Simulation summary

An In atom (bonded to 5 O; 3.86 Å from the defect) at an O vacancy holding two H (charge +2; as one H on metal and a hydroxyl; the missing O was bonded to 2 In and 1 Zn; nearest metals Zn at 1.8 Å, In at 2.2 Å, In at 2.5 Å, In at 3.4 Å and In at 3.4 Å) in amorphous oxide of In and Zn in the atomic ratio 5:1 was studied in LAK on r2SCAN geometries (remark: such values missed their lab check, which had only other elements; a learned potential made the glass), where its ¹¹⁵In quadrupole coupling C_Q (eQV_zz/h) equals 201 MHz. An In atom (bonded to 5 O; 3.65 Å from the defect) at an O vacancy holding one H (charge +1; as H on metal; the missing O was bonded to 4 Zn; nearest metals Zn at 1.9 Å, Zn at 2.0 Å, Zn at 2.1 Å, Zn at 2.7 Å and Zn at 3.4 Å) in amorphous oxide of In and Zn in the atomic ratio 1:3 was studied in LAK on r2SCAN geometries (remark: such values missed their lab check, which had only other elements; a learned potential made the glass), where its ¹¹⁵In quadrupole coupling C_Q (eQV_zz/h) equals -128 MHz.